Calculated properties

inverse perovskite Ba3PbO(100) slab [Pm-3m], terminated by BaPb over Ba2O and, on the other side, terminated by Ba2O over BaPb
functional: r2SCAN+rVV10
mean surface energy: 0.75 J/m²
mean tensile surface stress averaged over directions: 0.8 N/m

Y5Rh2In4 [Pbam], (110) surface, ending in half a plane of In over Rh and, on the other side, ending in half a plane of In over In
functional: DFT (r2SCAN)
mean surface energy: 1.20 J/m²
mean tensile surface stress averaged over directions: 0.5 N/m

As1 Bi2 Te1(0001) slab [R-3m], terminated by Te over Bi and, on the other side, terminated by Bi over As
functional: r2SCAN+rVV10
mean surface energy: 0.46 J/m²
mean tensile surface stress averaged over directions: 0.9 N/m

Al1 Ga2 Nb1(101) slab [I-4m2], terminated by a half layer of Ga over Al and, on the other side, terminated by a half layer of Ga over Ga and Nb
functional: DFT (r2SCAN)
mean surface energy: 1.74 J/m²
mean tensile surface stress averaged over directions: 1.8 N/m

Sc2Mg2Ag [I4/mmm], (103) surface, ending in Ag over Sc and, on the other side, ending in Sc over Mg
functional: DFT (r2SCAN)
mean surface energy: 1.19 J/m²
mean tensile surface stress averaged over directions: 0.7 N/m

Dy1 Li1 Sn1(0001) slab [P63mc], terminated by 3 Li over Sn and, on the other side, terminated by 4 Dy over Li
functional: DFT (r2SCAN)
mean surface energy: 1.44 J/m²
mean tensile surface stress averaged over directions: 0.7 N/m

B10 Ce2 Ni1(010) slab [Pbam], terminated by B over Ni and, on the other side, terminated by 2 B over Ce
functional: DFT (r2SCAN)
mean surface energy: 2.47 J/m²
mean tensile surface stress averaged over directions: 0.7 N/m

As1 Ge3 Te4 Y8(01-12) slab [R-3m], terminated by 2 Y over GeAsTe2 and, on the other side, terminated by 2 Y over Ge2Te2
functional: r2SCAN+rVV10
mean surface energy: 0.82 J/m²
mean tensile surface stress averaged over directions: 1.2 N/m

Se1 Si2 Te1 Zr2(001) slab [P4mm], terminated by Se over Zr and, on the other side, terminated by Te over Zr
functional: DFT (r2SCAN)
mean surface energy: 0.095 J/m²
cleavage energy: 11.8 meV/Å²
mean tensile surface stress averaged over directions: 0.6 N/m

langasite-type La3Ga5HfO14(10-10) slab, terminated by Ga over O and, on the other side, terminated by O over GaO
functional: DFT (r2SCAN)
mean surface energy: 1.29 J/m²
filled surface states above valence top: 0.96 eV
mean tensile surface stress averaged over directions: -1.5 N/m

Mg1 Zr2(01-12) slab [R-3m], terminated by Mg over Zr and, on the other side, terminated by Zr over Zr
functional: DFT (r2SCAN)
mean surface energy: 1.49 J/m²
mean tensile surface stress averaged over directions: 0.9 N/m

La3 O10 Os2(110) slab [C2/m], terminated by O over O and La and, on the other side, terminated by La over O and O
functional: DFT (r2SCAN)
mean surface energy: 1.22 J/m²
mean tensile surface stress averaged over directions: 0.0 N/m

hexagonal perovskite Ba3MgIr2O9(0001) slab, terminated by Mg over BaO3 and, on the other side, terminated by BaO3 over Ir
functional: DFT (r2SCAN)
mean surface energy: 1.12 J/m²
mean tensile surface stress averaged over directions: -0.9 N/m

ScPtZn [Cmcm], (001) surface, ending in Zn over ScPt and, on the other side, ending in ScPt over Zn
functional: DFT (r2SCAN)
mean surface energy: 1.51 J/m²
mean tensile surface stress averaged over directions: 1.5 N/m

Au1 In4 Pd1 Sr2(001) slab [Amm2], terminated by a half layer of Sr over Sr, 2 In and Pd and, on the other side, terminated by a half layer of Sr over 2 In and Au
functional: DFT (r2SCAN)
mean surface energy: 0.74 J/m²
mean tensile surface stress averaged over directions: 0.3 N/m

W3MnB4 [Pmm2], (100) surface, ending in W2B2 over WMnB2 and, on the other side, ending in WMnB2 over W2B2
functional: DFT (r2SCAN)
mean surface energy: 3.51 J/m²
mean tensile surface stress averaged over directions: 2.8 N/m